Calculated properties

Task: estimate the SOGGA11 result for Co substituting for Ga in AgGaTe2 (I-42d) (1 in 8) (remark: doubtful: it includes the strain energy of another functional's geometry).
Answer: substitution energy 1.2 eV